orthorhombic AlCu5Ni6 (space group Immm), (001) slab, 16.0 Å slab / r²SCAN / E_surf 2.18 J/m2
FrAlPo2 (space group C2/c), (001) surface, 12.3 Å film / PET-MAD-S 1.6 (machine-learned potential) / E_surf 0.29 J/m2
orthorhombic Zn4YCa (space group Immm), (100) slab, 8.8 Å slab / DFT-LDA (remark: doubtful: it includes the strain energy of another functional's geometry) / E_surf 1.27 J/m2
tetragonal BiPt2Y2 (space group P4/mbm), (100) slab, 3.9 Å slab / BEEF-vdW (remark: doubtful: it includes the strain energy of another functional's geometry) / E_surf 1.13 J/m2
orthorhombic CaCsBr3 (space group Cmcm), (100) slab, 6.4 Å slab / vdW-DF3-opt1 (remark: doubtful: it includes the strain energy of another functional's geometry) / E_surf 0.39 J/m2
tetragonal PdCoZr4 (space group P4/mcc), (101) slab, 8.2 Å slab / EAM (force field) / E_surf 1.65 J/m2
rhombohedral CdMgTe2 (space group R3m), (11-20) slab, 11.4 Å slab / DFT-LDA (remark: doubtful: it includes the strain energy of another functional's geometry) / E_surf 0.41 J/m2
orthorhombic Cr2MnTeO8 (space group Cmmm), (100) slab, 9.5 Å slab / GGA-PBEsol (remark: not the ground state) / E_surf 0.56 J/m2